Simulation summary

CrPdP, (10-10) film, about 11 Å thick, with W for the outermost Cr
functional: v2-sregTM
density of states within about 0.2 eV of the Fermi level: 0.541 states/eV per atom
spin polarisation near the Fermi level: 16.95 %
largest spin moment on one atom: 3.063 μB

Mg2 Rh2 Si1(100) slab in P4/mbm, no. 127, 9.1 Å film
functional: DFT-LDA
density of states within about 0.2 eV of the Fermi level: 0.545 states/eV per atom

Ag3 Au4 Sn2(100) slab in C2/m, no. 12, 17.5 Å film
functional: DFT-LDA
density of states within about 0.2 eV of the Fermi level: 0.317 states/eV per atom

Mg1 Tl1 Y1(101̄0) slab in P6̄2m, no. 189, 6.5 Å film
functional: DFT (PBEsol)
density of states within about 0.2 eV of the Fermi level: 1.113 states/eV per atom

Ag5 Au1(101) slab in P4/mmm, no. 123, 11.2 Å film
functional: HSE06 hybrid DFT
remark: doubtful
density of states within about 0.2 eV of the Fermi level: 0.257 states/eV per atom

Nb2 S8 Sn1 Ti1 in Cm, no. 8, free-standing 2D crystal, 2 layers
functional: HSE12
density of states within about 0.2 eV of the Fermi level: 0.221 states/eV per atom

Ga3 In1, slab model of the (100) surface, about 8 Å thick ({110} on the underlying tetragonal axes), with Sn for the outermost Ga
functional: r2SCAN meta-GGA
density of states within about 0.2 eV of the Fermi level: 0.438 states/eV per atom

Ge1 Mn2 Ta1(110) slab in Fm3̄m, no. 225, 6.2 Å film
functional: WC
density of states within about 0.2 eV of the Fermi level: 0.875 states/eV per atom
spin polarisation near the Fermi level: -21.74 %
largest spin moment on one atom: 3.125 μB

V8Cr in I4/mmm
functional: r2SCAN meta-GGA
density of states within about 0.2 eV of the Fermi level: 1.507 states/eV per atom

Ba2 O1(100) slab in P4/nmm, no. 129, 10.1 Å film
functional: r2SCAN meta-GGA
remark: doubtful
density of states within about 0.2 eV of the Fermi level: 0.800 states/eV per atom

rhodium metal, slab model of the (0001) surface, about 13 Å thick, with Pd for the outermost Rh
functional: r2SCAN meta-GGA
density of states within about 0.2 eV of the Fermi level: 1.674 states/eV per atom

Mo1 Si1 Ta1(010) slab in Ima2, no. 46, 12.0 Å film
functional: vdW-DF-cx
density of states within about 0.2 eV of the Fermi level: 0.819 states/eV per atom